First-principles data

[GFN1-xTB (tight binding)] NbMoS4 [P-6m2, #187]: volume = 17.0 Å³/atom